interstitial N near the interface of SiO2 on Si3N4, 1.2 Å into the amorphous SiO2 from interface 1, bonded to 1 N at charge +3, bonded to 3 Si at charge -3 by hybrid DFT (HSE06) (remark: one site in one model; a metastable level; includes a wider rearrangement of the stack; the defect moves or rebonds away from this site; its depth differs with its charge; this method missed its lab check) → defect level (-1/-2) above E_V of a-Si3N4 3.68 eV, trap level (-1/-2) below E_C of a-Si3N4 0.76 eV, defect level (-1/-2) above E_V of a-SiO2 6.10 eV, trap level (-1/-2) below E_C of a-SiO2 1.37 eV
interstitial H atom near the interface of a Si3N4 layer on Si(111), on the a-Si3N4 side, 0.8 Å from interface 2, bonds: 1 N at charge +1, 1 Si at charge -1 by hybrid DFT (HSE06) (remark: one site in one model; the H stays a proton, with its electrons on the stack's own atoms; this method missed its lab check) → defect level (0/-1) above E_V of a-Si3N4 2.16 eV, trap level (0/-1) below E_C of a-Si3N4 2.28 eV